According to r2SCAN, iridium substituting for silicon in β-silicon nitride (minimum-energy configuration at every charge state) (remark: not checked against measurements) has a minimum eigenvalue of the elastic dipole tensor P(q = +1), electron chemical potential at the VBM (positive for a defect that expands the host) of 3.9 eV, an intermediate principal component of the defect elastic dipole in charge state +1, Fermi energy at the valence-band maximum, positive for a defect that expands the host of 13.0 eV and a P$_1$ in the +1 charge state for E$_F$ = E$_v$ (elastic dipole principal values ordered P$_1$ ≥ P$_2$ ≥ P$_3$, positive for dilatation of the crystal) of 13.2 eV. According to DD-r²SCAN, As on Si's site next to interstitial F in 4H-SiC [P63mc] (in its lowest form at each charge) (remark: not checked against measurements) has a lowest principal elastic dipole moment at charge 0 (positive sign: defect expands the lattice) of 14.0 eV, a P$_2$ (q = 0), elastic dipole tensor eigenvalue with P$_1$ ≤ P$_2$ ≤ P$_3$ (positive for expansion) of 15.4 eV and an elastic dipole tensor, max. principal value (q = 0, > 0 for expansion) of 16.2 eV. According to HSE06, C on O's site next to interstitial Li in monoclinic HfO2 [P21/c] (in its lowest form at each charge) (remark: the supercell may bias an open shell's anisotropy; not checked against measurements) has a lowest principal elastic dipole moment at charge 0 (positive sign: defect expands the lattice) of 3.9 eV, a P$_2$ (q = 0), elastic dipole tensor eigenvalue with P$_1$ ≤ P$_2$ ≤ P$_3$ (positive for expansion) of 6.1 eV and an elastic dipole tensor, max. principal value (q = 0, > 0 for expansion) of 15.8 eV. At the r2SCAN level, the complex formed by a substitutional boron atom and manganese at an interstitial site in diamond cubic silicon [Fd$\bar{3}$m] (minimum-energy configuration at every charge state) shows a lowest principal elastic dipole moment at charge 0 (positive sign: defect expands the lattice) of -9.0 eV, a P$_2$ (q = 0), elastic dipole tensor eigenvalue with P$_1$ ≤ P$_2$ ≤ P$_3$ (positive for expansion) of -6.5 eV and an elastic dipole tensor, max. principal value (q = 0, > 0 for expansion) of -5.7 eV. At the r2SCAN level, the complex formed by boron substituting for aluminum and the nitrogen self-interstitial in wurtzite aluminum nitride [P6$_3$mc] (minimum-energy configuration at every charge state) (remark: the spin is unsure; not checked against measurements) shows a minimum eigenvalue of the elastic dipole tensor P(q = +1), electron chemical potential at the VBM (positive for a defect that expands the host) of -6.3 eV, an intermediate principal component of the defect elastic dipole in charge state +1, Fermi energy at the valence-band maximum, positive for a defect that expands the host of 2.6 eV and a P$_1$ in the +1 charge state for E$_F$ = E$_v$ (elastic dipole principal values ordered P$_1$ ≥ P$_2$ ≥ P$_3$, positive for dilatation of the crystal) of 8.9 eV. At the DD-r²SCAN level, cobalt substituting for gallium in β-gallium oxide (minimum-energy configuration at every charge state) (remark: the spin is unsure; not checked against measurements) shows a lowest principal elastic dipole moment at charge 0 (positive sign: defect expands the lattice) of -3.8 eV, a P$_2$ (q = 0), elastic dipole tensor eigenvalue with P$_1$ ≤ P$_2$ ≤ P$_3$ (positive for expansion) of -3.3 eV and an elastic dipole tensor, max. principal value (q = 0, > 0 for expansion) of -3.2 eV. At the DD-r²SCAN level, aluminum substituting for silicon in alpha-quartz silica (minimum-energy configuration at every charge state) (remark: the supercell may bias an open shell's anisotropy; not checked against measurements) shows a minimum eigenvalue of the elastic dipole tensor P(q = +1), electron chemical potential at the VBM (positive for a defect that expands the host) of -1.3 eV, an intermediate principal component of the defect elastic dipole in charge state +1, Fermi energy at the valence-band maximum, positive for a defect that expands the host of 1.0 eV and a P$_1$ in the +1 charge state for E$_F$ = E$_v$ (elastic dipole principal values ordered P$_1$ ≥ P$_2$ ≥ P$_3$, positive for dilatation of the crystal) of 4.9 eV. According to DD-r²SCAN, the complex formed by nitrogen substituting for oxygen and nitrogen substituting for oxygen in corundum (alumina) (minimum-energy configuration at every charge state) (remark: not checked against measurements) has a lowest principal elastic dipole moment at charge 0 (positive sign: defect expands the lattice) of -3.3 eV, a P$_2$ (q = 0), elastic dipole tensor eigenvalue with P$_1$ ≤ P$_2$ ≤ P$_3$ (positive for expansion) of 10.5 eV and an elastic dipole tensor, max. principal value (q = 0, > 0 for expansion) of 13.2 eV. At the HSEsol level, calcium substituting for gallium in wurtzite gallium nitride (minimum-energy configuration at every charge state) (remark: not checked against measurements) shows a minimum eigenvalue of the elastic dipole tensor P(q = +1), electron chemical potential at the VBM (positive for a defect that expands the host) of 11.7 eV, an intermediate principal component of the defect elastic dipole in charge state +1, Fermi energy at the valence-band maximum, positive for a defect that expands the host of 16.9 eV and a P$_1$ in the +1 charge state for E$_F$ = E$_v$ (elastic dipole principal values ordered P$_1$ ≥ P$_2$ ≥ P$_3$, positive for dilatation of the crystal) of 16.9 eV. At the r2SCAN level, W on In's site next to a vacancy of In in InGaZnO4 [P2/m] (with its cations ordered, in its lowest form at each charge) (remark: not checked against measurements) shows a lowest principal elastic dipole moment at charge 0 (positive sign: defect expands the lattice) of -7.9 eV, a P$_2$ (q = 0), elastic dipole tensor eigenvalue with P$_1$ ≤ P$_2$ ≤ P$_3$ (positive for expansion) of -4.8 eV and an elastic dipole tensor, max. principal value (q = 0, > 0 for expansion) of 5.1 eV.